amorphous InGaZnO4, O atom (bonded to 1 Ga and 2 Zn; to 2 Ga and 1 Zn without the defect; 3.43 Å from the defect) at interstitial H (charge -1; as a hydroxyl; nearest metals Ga at 2.5 Å, In at 2.7 Å, In at 2.9 Å, In at 2.9 Å and Zn at 3.0 Å) by DFT-r2SCAN (remark: not checked against measurements; a learned potential made the glass; it may ionize in a larger cell; metals trap two of the electrons, and in HSE06 such forms are almost never as stable as charge +1; includes a lasting rearrangement of the glass; without the cell's charged background, about 0.2 eV higher per unit of positive charge; with the core hole its sign may differ) → initial-state O 1s core-level binding energy shift relative to the O average in the defect-free film -0.24 eV, O 1s binding energy shift without final-state effects, relative to the same atom in the absence of the defect -0.67 eV